Calculated properties

[rev-vdW-DF2] (111) Cu2Te3 surface [C2/m]: surface energy γ = 0.41 J m⁻²
[r2SCAN+rVV10] (100) AgAu2TaTe4 surface [P-42c]: surface energy γ = 0.42 J m⁻²
[r²SCAN] (102) Y2TeO6 surface [P2_12_12_1]: surface energy γ = 1.25 J m⁻²
[r²SCAN] (150) SmCoGe2 surface [Cmcm]: surface energy γ = 1.00 J m⁻²
[r²SCAN] (130) Zn5TeS4 surface [I-4]: surface energy γ = 0.62 J m⁻²
[r²SCAN] (22-1) monoclinic HfMo2O8 surface [C2/c] (remark: perhaps lowered by a distortion): surface energy γ = 0.66 J m⁻²
[r²SCAN] (10-10) Zn4Ta2O9 surface [P-3c1]: surface energy γ = 0.95 J m⁻²
[r2SCAN+rVV10] K3InAs2 [Ibam], (100) surface: surface energy γ = 0.27 J m⁻²